Computed values

compound  symmetry  case  functional  remark  result
Sn2Cu2Y  P4/nmm  -2% biaxial strain in the (001) plane  HSE12s  -  calculated electronic band gap 0.0 eV
IrCo3Au4Te8  R-3m  -  r2SCAN-L  -  density of states N(E) averaged over approximately EF ± 0.4 eV 0.310 states/eV per atom
Ni2PtCoMn2  P4mm  -  r2SCAN  doubtful  orbital contribution to the magnetic moment of the most magnetic element 0.010 μ_B
PbIrFeMo  R3m  -  r2SCAN  doubtful  net spin moment 0.0 μB per atom
SrCF  C2/m  -  SevenNet-l3i5 (machine-learned potential)  -  heat of formation -2.0 eV atom⁻¹
AlAu2BSe4  I-4  -  HSE06  doubtful  directionally averaged hole effective mass (harmonic mean) 0.684 m_e
Si3GeSn2  P3m1  -  AM05  -  calculated electronic band gap 0.0 eV
SeO2Cl2  Fdd2  -  r2SCAN+D3(BJ)  -  a-axis length 10.19 angstrom; unit-cell parameter b 14.55 angstrom; length of lattice vector c 6.045 angstrom; density 2.695 g/cm3; ⟨dNN⟩ 1.824 angstrom; shortest Se nearest-neighbour distance 1.604 angstrom